Calculated properties

r2SCAN meta-GGA predicts that vacancy-assisted Bi migration in Al3 Ni2 in #164 (starting from Bi on Ni's site and a vacancy of Ni, whose lowest pair has Bi moved to Al's site) has a Bi magnetic moment at the saddle point of 0 Bohr magnetons, a saddle-point relaxation volume of 19.0 Å3, a d_min(Bi-Ni) at the TS of 2.47 angstrom and a d_min(Bi-Al) at the TS of 2.72 angstrom.